Computed values

Task: estimate the PBEsol result for ScCd2BiO6 [#146].
Answer: computed E_g 1.09 eV

In the lab, Si (Fd-3m) shows a band gap of 1.14 eV (undoped).
Task: estimate the SCAN0 result for bct elemental silicon [#139] (+0.75% uniaxial deformation along [001]).
Answer: computed E_g 1.50 eV

Task: estimate the HISS result for WTiSi3C5 [P3m1] (-1.6% uniaxial strain along [11-20]).
Answer: computed E_g 0.00 eV

Q: What does rMS-RPBEl give for Ru7Al [#225]?
A: The computed E_g is 0.00 eV.

Task: estimate the LDA result for Ge5C3 [#160].
Answer: computed E_g 0.00 eV

Task: estimate the PBEsol result for InGa2P2As [#119] (external pressure of 2 GPa).
Answer: computed E_g 0.85 eV

Q: What does HSE06+D3(BJ) give for AuSbS2 [Pnma]?
A: The computed E_g is 1.48 eV.

Q: What does HSE06 give for Mg2HgZn2Se5 [R3m] (+3% uniaxial strain along [11-20], other dimensions held)?
A: The computed E_g is 1.36 eV.